1. the aqueous cleavage of the Si-O bond of SiF3-OB(OH)2 (a cluster model of borosilicate glass) by OH⁻, 3 further explicit waters, etchant at 1 mol/L, associative path: ωB97M-V/C-PCM//B3LYP-D4 (remark: this method missed its lab check) ΔG‡(25 °C, largest rise from reactants or any earlier minimum) 67.2 kJ/mol, log₁₀(k_TST/s⁻¹) per bond (25 °C, [etchant] = 1 M) 1.0
2. breaking of the B-N bond in a cluster model of SiBN, B(OH)2-NHSiH3, on reaction with F⁻ in the aqueous phase, with 3 extra explicit water molecules and 1 M etchant, via an associative route other than the lowest route identified: ωB97M-V/C-PCM//B3LYP-D4 (remark: this method missed its lab check) ΔG‡(25 °C, largest rise from reactants or any earlier minimum) 70.9 kJ/mol
3. HF-assisted H2O2 oxidation of the Si-Si bond of the Si model cluster Si(SiH3)F2-SiH3 in aqueous solution, 3 additional explicit water molecules, 1 M preassociated etchant, stepwise oxidation: r2SCAN-D4/SMD//B3LYP-D4 (remark: this method missed its lab check) ΔG‡(25 °C, largest rise from reactants or any earlier minimum) 28.2 kJ/mol, log₁₀(k_TST/s⁻¹) per bond (25 °C, [preassociated etchant] = 1 M) 7.9
4. splitting of the silicon–bromine bond of Si(SiH3)3–Br (a cluster mimicking silicon etched with a halogen) by HF2⁻ in water, 3 added explicit waters, c(etchant) = 1 mol/L, along the associative path: PBE0-D3(BJ)/SMD//B3LYP-D4 (remark: this method missed its lab check; rough, as its top isn't a saddle) ΔG‡(25 °C, largest rise from reactants or any earlier minimum) 54.2 kJ/mol, log₁₀(k_TST/s⁻¹) per bond (25 °C, [etchant] = 1 M) 3.3
5. splitting of the silicon model compound SiH2(OH)-SiH2F at the Si-Si bond by the OH⁻ anion in water, 3 added explicit waters, c(etchant) = 1 mol/L, along the associative path: ωB97M-V/C-PCM//B3LYP-D4 (remark: this method missed its lab check) ΔG‡(25 °C, largest rise from reactants or any earlier minimum) 40.3 kJ/mol, log₁₀(k_TST/s⁻¹) per bond (25 °C, [etchant] = 1 M) 5.7
6. SiH2(OH)-Si(GeH3)3 + HF reaction in water (Si-Si cleavage, SiGe cluster model), with 3 extra explicit water molecules and 1 M etchant, via an associative route other than the lowest route identified: LC-ωPBE-D3(BJ)/SMD//B3LYP-D4 (remark: this method missed its lab check) ΔG‡(25 °C, largest rise from reactants or any earlier minimum) 94.5 kJ/mol
7. the aqueous cleavage of the Mo-O bond of MoO2(OH)-OMoO2OH (a cluster model of MoO3) by NH2OH (by its O), 3 further explicit waters, etchant at 1 mol/L, a path on which the metal first binds the new group: ωB97M-V/SMD//B3LYP-D4 (remark: this method missed its lab check; rough, as its top isn't a saddle; the metal has fewer neighbors than in many solids, so may react far more easily than its film; the metal may hold too few waters; ωB97M-V's barriers on metals are below measured ones; forms with a further bridge, which can be much lower, were left out) ΔG‡(25 °C, largest rise from reactants or any earlier minimum) 43.5 kJ/mol, log₁₀(k_TST/s⁻¹) per bond (25 °C, [etchant] = 1 M) 5.2
8. zinc–oxygen bond breaking in Zn(OH)(H2O)2–OIn(OH)2(H2O) on reaction with H3PO4 in water (cluster model of an oxide of indium, gallium, zinc or tin, for example IGZO or ITO), 1 M etchant, 3 extra explicit solvent waters, competing path to the lowest found, bond from metal to incoming group forms first: PBE0-D3(BJ)/SMD//B3LYP-D4 (remark: this method missed its lab check; the metal has fewer neighbors than in many solids, so may react far more easily than its film; the metal may hold too few waters; ωB97M-V's barriers on metals are below measured ones; forms with a further bridge, which can be much lower, were left out) ΔG‡(25 °C, largest rise from reactants or any earlier minimum) 38.2 kJ/mol
9. solution-phase Si–F scission by NH3 (halogen-etched silicon model cluster Si(SiH3)3–F, water as solvent), 3 added explicit waters, c(etchant) = 1 mol/L, along the associative path: PBE0-D3(BJ)/SMD//B3LYP-D4 (remark: this method missed its lab check) ΔG‡(25 °C, largest rise from reactants or any earlier minimum) 75.4 kJ/mol, log₁₀(k_TST/s⁻¹) per bond (25 °C, [etchant] = 1 M) -0.4
10. reaction of Si(OSiH3)(OH)2–OSiH3 (model compound for SiO2) with H3PO4 and the H3O⁺ ion that cleaves the Si–O linkage in water, associative reaction path, 1 M etchant as a preformed complex, 3 added explicit waters: r2SCAN-D4/SMD//B3LYP-D4 (remark: this method missed its lab check) ΔG‡(25 °C, largest rise from reactants or any earlier minimum) 64.0 kJ/mol, log₁₀(k_TST/s⁻¹) per bond (25 °C, [preassociated etchant] = 1 M) 1.6
11. aqueous Si–C bond cleavage by H2O, assisted by NH3, in the low-k organosilicate model cluster SiF3-CH3, 3 added explicit waters, c(etchant) = 1 mol/L, along the associative path: ωB97M-V/C-PCM//B3LYP-D4 (remark: this method missed its lab check) ΔG‡(25 °C, largest rise from reactants or any earlier minimum) 139.5 kJ/mol, log₁₀(k_TST/s⁻¹) per bond (25 °C, [etchant] = 1 M) -11.7
12. H2PO4⁻ attack on a Ga(OH)2(H2O)-OGa(OH)2(H2O) cluster representing Ga2O3 with Ga–O bond rupture in aqueous medium, 1 M etchant, 3 extra explicit solvent waters, competing path to the lowest found, bond from metal to incoming group forms first: r2SCAN-D4/SMD//B3LYP-D4 (remark: this method missed its lab check; the metal has fewer neighbors than in many solids, so may react far more easily than its film; the metal may hold too few waters; ωB97M-V's barriers on metals are below measured ones; forms with a further bridge, which can be much lower, were left out) ΔG‡(25 °C, largest rise from reactants or any earlier minimum) 26.7 kJ/mol
13. the aqueous cleavage of the Si-Ge bond of SiH2(GeH3)-GeH3 (a cluster model of SiGe) by water (helped by H3PO4), 3 further explicit waters, etchant at 1 mol/L, an alternative to the lowest path found, direct path with no adduct: ωB97M-V/SMD//B3LYP-D4 (remark: this method missed its lab check; ωB97M-V's barriers for Ge and SiGe are far above those from measured etch rates) ΔG‡(25 °C, largest rise from reactants or any earlier minimum) 136.0 kJ/mol
14. reaction in which OH⁻, accompanied by N(CH3)4⁺, splits the Si–N bond of the silicon nitride model fragment Si(NH2)3-NHSiH3 in an aqueous medium, associative reaction path, 1 M etchant as a preformed complex, 3 added explicit waters: ωB97M-V/C-PCM//B3LYP-D4 (remark: this method missed its lab check; ωB97M-V's Si-N barriers are far below those from measured etch rates) ΔG‡(25 °C, largest rise from reactants or any earlier minimum) 81.2 kJ/mol, log₁₀(k_TST/s⁻¹) per bond (25 °C, [preassociated etchant] = 1 M) -1.4
15. acid hydrolysis of the Si–N bond in the SiCN cluster model Si(OH)3-NHCH3 by aqueous H3O⁺, 3 added explicit waters, c(etchant) = 1 mol/L, along the associative path: DLPNO-CCSD(T)/CBS//B3LYP-D4 plus ωB97M-V/SMD solvation (remark: this method missed its lab check; ωB97M-V's Si-N barriers are far below those from measured etch rates) ΔG‡(25 °C, largest rise from reactants or any earlier minimum) 39.6 kJ/mol, log₁₀(k_TST/s⁻¹) per bond (25 °C, [etchant] = 1 M) 5.8
16. the aqueous cleavage of the Si-O bond of Si(CH=CH2)(OH)2-OSiH3 (a cluster model of a low-k film or a silane's monolayer) by H3PO4, 3 further explicit waters, etchant at 1 mol/L, an alternative to the lowest path found, associative path: LC-ωPBE-D3(BJ)/SMD//B3LYP-D4 (remark: this method missed its lab check) ΔG‡(25 °C, largest rise from reactants or any earlier minimum) 85.9 kJ/mol
17. Si–N bond-breaking reaction of Si(NH2)2(OH)-NHSiH3 (a cluster representing silicon nitride) with HF and HCl in water, associative reaction path, 1 M etchant as a preformed complex, 3 added explicit waters: r2SCAN-D4/SMD//B3LYP-D4 (remark: this method missed its lab check; probably overstates the barrier, as another protonated group would leave first; ωB97M-V's Si-N barriers are far below those from measured etch rates) ΔG‡(25 °C, largest rise from reactants or any earlier minimum) 30.2 kJ/mol, log₁₀(k_TST/s⁻¹) per bond (25 °C, [preassociated etchant] = 1 M) 7.5
18. HF2⁻-induced splitting of the Si–N bond of the water-solvated silicon nitride cluster Si(NH2)F2-N(SiH3)2, 3 added explicit waters, c(etchant) = 1 mol/L, along the associative path: LC-ωPBE-D3(BJ)/SMD//B3LYP-D4 (remark: this method missed its lab check; probably overstates the barrier, as another protonated group would leave first; ωB97M-V's Si-N barriers are far below those from measured etch rates) effective activation Gibbs energy at 25 °C (maximum rise above the lowest preceding minimum, reactants and off-path minima included) 65.5 kJ/mol, log₁₀(k_TST/s⁻¹) per bond (25 °C, [etchant] = 1 M) 1.3
19. HF2⁻-induced splitting of the Si–N bond of the water-solvated silicon nitride cluster Si(NH2)F2-NHSiH3, 3 added explicit waters, c(etchant) = 1 mol/L, along the associative path: r2SCAN-D4/SMD//B3LYP-D4 (remark: this method missed its lab check; ωB97M-V's Si-N barriers are far below those from measured etch rates) ΔG‡(25 °C, largest rise from reactants or any earlier minimum) 27.0 kJ/mol, log₁₀(k_TST/s⁻¹) per bond (25 °C, [etchant] = 1 M) 8.1
20. Si–O bond cleavage in the silicon oxynitride cluster model Si(NHSiH3)2(OH)-OSiH3 by HF together with H3O⁺ in aqueous solution, associative reaction path, 1 M etchant as a preformed complex, 3 added explicit waters: PBE0-D3(BJ)/SMD//B3LYP-D4 (remark: this method missed its lab check) ΔG‡(25 °C, largest rise from reactants or any earlier minimum) 41.9 kJ/mol, log₁₀(k_TST/s⁻¹) per bond (25 °C, [preassociated etchant] = 1 M) 5.5
21. the aqueous cleavage of the Ge-Cl bond of Ge(OH)3-Cl by acid hydrolysis with H3O⁺, 3 further explicit waters, etchant at 1 mol/L, an alternative to the lowest path found, associative path: ωB97M-V/C-PCM//B3LYP-D4 (remark: this method missed its lab check; probably too high, as the hydronium must stay beside the bond) ΔG‡(25 °C, largest rise from reactants or any earlier minimum) 94.6 kJ/mol
22. the aqueous cleavage of the Si-Ge bond of SiH(GeH3)F-GeH3 (a cluster model of SiGe) by OH⁻, 3 further explicit waters, etchant at 1 mol/L, associative path: PBE0-D3(BJ)/SMD//B3LYP-D4 (remark: this method missed its lab check; rough, as its top isn't a saddle; ωB97M-V's barriers for Ge and SiGe are far above those from measured etch rates) ΔG‡(25 °C, largest rise from reactants or any earlier minimum) 41.1 kJ/mol, log₁₀(k_TST/s⁻¹) per bond (25 °C, [etchant] = 1 M) 5.6
23. aqueous oxidation of the Si-Si bond of SiH(OH)-SiH2 in the ring SiH(OH)(SiH2)4 (a cluster model of amorphous silicon) by H2O2, with 3 more explicit water molecules and 1 mol dm⁻³ etchant, oxidation in more than one step, not the most favourable route found: ωB97M-V/C-PCM//B3LYP-D4 (remark: this method missed its lab check) ΔG‡(25 °C, largest rise from reactants or any earlier minimum) 85.0 kJ/mol
24. aqueous cleavage of the Zn-O bond of Zn(OH)(H2O)2-OGa(OH)2(H2O) (a cluster model of an oxide of In, Ga, Zn or Sn, such as IGZO or ITO) by oxalic acid, explicit solvation by 3 further H2O, 1 mol dm⁻³ etchant, mechanism in which the metal first coordinates the new ligand: ωB97M-V/SMD//B3LYP-D4 (remark: this method missed its lab check; the metal has fewer neighbors than in many solids, so may react far more easily than its film; the metal may hold too few waters; ωB97M-V's barriers on metals are below measured ones; forms with a further bridge, which can be much lower, were left out) ΔG‡(25 °C, largest rise from reactants or any earlier minimum) 27.8 kJ/mol, log₁₀(k_TST/s⁻¹) per bond (25 °C, [etchant] = 1 M) 7.9